Compound & Space group & System & Method & Quasiparticle renormalization factor Z at E$_F$ from G₀W₀ on top of r²SCAN & G0W0 band narrowing at the Fermi level (r2SCAN starting point) [%] & Occupied quasiparticle bandwidth from one-shot GW on r2SCAN [eV] \\
\hline
monoclinic ordered Ta$_{2.5}$Nb$_{0.5}$C$_2$ & C2/m & start: r²SCAN & G₀W₀@r²SCAN & 0.74 & 0.00 & 7.86 \\
VNiB & Pnma & start: r²SCAN & G₀W₀@r²SCAN & 0.65 & 6 & 7.03 \\
tetragonal LiBaB$_8$ & P4mm & start: r²SCAN & G₀W₀@r²SCAN & 0.69 & -5 & 11.15 \\